Compound  Case  Method  Remark  ¹⁷O quadrupolar coupling constant C_Q [MHz]
low-density a-InGaZnO4 (ρ = 4.75 g/cm³)  O atom (bonded to 2 In and 1 Ga; 3.21 Å from the defect) at interstitial H (charge +1; as a hydroxyl; nearest metals Ga at 2.5 Å, In at 2.8 Å, In at 2.9 Å, In at 3.0 Å and In at 3.0 Å)  LAK on r2SCAN geometries  such values missed their lab check; a learned potential made the glass; includes a lasting rearrangement of the glass  2.92